Simulation summary

At the PBE level, hcp strontium shows a lowest optical phonon at the zone centre (negative if imaginary) of 41.20 cm⁻¹.

At the r2SCAN level, TiNbSr₂O₆ (No. 123) (+4.5% biaxial (001) strain at constant perpendicular cell length) shows a density of states within about 0.2 eV of the Fermi level of 0.243 states/eV per atom, an energy relative to the unstrained cell of 64.48 meV/atom and a mean in-plane stress, positive in tension of 16.09 GPa.

At the PBEsol level, TaZrHf₂Si₄ (No. 25) shows a formation energy of -0.5 eV/atom.

At the PBEsol level, ordered Sc₀.₂₅In₀.₇₅N (No. 221) (-4.5% biaxial (001) strain at constant perpendicular cell length) shows a lowest optical phonon at the zone centre (negative if imaginary) of 109.5 cm⁻¹.

At the rSCAN level, BaSn (Cmcm) shows a density of states within about 0.2 eV of the Fermi level of 0.323 states/eV per atom and a mean Fermi velocity of 3.456 10⁵ m/s.

According to PET-OMAD-S (machine-learned potential), In₇N₅As₂ (No. 160) has a formation energy of 0.1 eV/atom.

According to PBE, TiGe (No. 216) (keeping the SnGe lattice) has a shear modulus (Hill average) of 6.28 GPa, a Young's modulus (Hill average) of 17.48 GPa, an elastic constant C11 of 33.67 GPa, an elastic constant C12 of 23.87 GPa and an elastic constant C44 of 7.41 GPa.

At the PBEsol level, FePd2Pt (Pmmm) shows a longest distance from Pt to its first shell of neighbours of 2.733 Å.

According to optB88-vdW, ordered Ba₀.₅Sr₀.₅ZrO₃ (No. 123) (shear strain of +1.8% between the [100] and [001] directions) has a calculated smallest direct gap of 3.248 eV.

According to LDA, Au₂InN (No. 123) has a formation energy of 0.7 eV/atom.

According to PBEsol, a 2D sheet of WTe₂ (tungsten telluride) (in-plane uniaxial ε = -1.6%, ⊥ shortest lattice translation) (remark: without LO-TO splitting) has a highest zone-center phonon of 249 cm-1.

At the PBE+D3(BJ) level, Bi₂Se (No. 164) shows a lattice constant a of 4.185 Å, a lattice constant c of 23.96 Å, a density of 9.083 g/cm³ and a mean distance to the nearest neighbour of 3.019 Å.

According to PET-OMat-S (machine-learned potential), Cd2ZnS2Se (Imm2) has a formation energy of -0.7 eV/atom.

At the HSE06@PBE level, HfZrO4 (P-4m2) (+3% uniaxial strain along [001]) shows a calculated smallest direct gap of 6.412 eV.

At the PBEsol level, NiCo₃Ir₂ (No. 12) (uniaxial strain ε = +2.4% along [001]) shows a magnetic moment of 0.9 μB/atom.

At the PBE level, ordered Ba₀.₅Ca₀.₅MnBi₂ (No. 99) ((100)-plane biaxial strain: -1%) (remark: not the ground state; doubtful) shows a density of states within about 0.2 eV of the Fermi level of 0.592 states/eV per atom.